According to r²SCAN, the Zr3IrS(100) surface in Cmcm (top layer Zr3IrS, then Zr3IrS) has a directionally averaged tensile surface stress of 1.6 N/m. According to r²SCAN+U, the (100) surface of CoGa2F9 in C2/m (ending in half a plane of F over Ga) has a directionally averaged tensile surface stress of 0.8 N/m. According to r²SCAN+U, the La2MgMoO6(1-11) surface in P-1 (top layer 2 O, then O) has a directionally averaged tensile surface stress of 0.4 N/m. At the r²SCAN level, the Hf6C5(131) surface in C2/m (top layer Hf6C5, then Hf6C5) shows a directionally averaged tensile surface stress of 2.9 N/m. At the r²SCAN level, the (10-11) surface of Ba3CrN3 in P63/m (ending in Ba over Ba and N) shows a directionally averaged tensile surface stress of 0.0 N/m. At the r²SCAN level, the RbV3O8(011) surface in P2_1/m (top layer O, then O and O) shows a directionally averaged tensile surface stress of 0.3 N/m. At the r²SCAN level, the Mg3Ag4(001) surface in I4/mmm (top layer Ag, then Mg) shows a directionally averaged tensile surface stress of 1.6 N/m. According to r²SCAN, the (110) surface of GdV2Al20 in Fd-3m (ending in half a plane of VAl over 2 Al) has a directionally averaged tensile surface stress of 2.4 N/m. According to r²SCAN, the (010) surface of Sc2NiGeSi in C2/m (ending in Sc2NiGeSi over Sc2NiGeSi) has a directionally averaged tensile surface stress of 1.2 N/m. At the r²SCAN level, the InP3(10-11) surface in R-3m (top layer In, then P) shows a directionally averaged tensile surface stress of -0.7 N/m. At the r²SCAN+rVV10 level, the AgBiP2S6(101) surface in P-1 (top layer AgS2, then Bi) shows a directionally averaged tensile surface stress of 0.0 N/m. According to r²SCAN, the (010) surface of Sc3RuRh2Ge3 in Amm2 (ending in Sc over Ge) has a directionally averaged tensile surface stress of 2.7 N/m.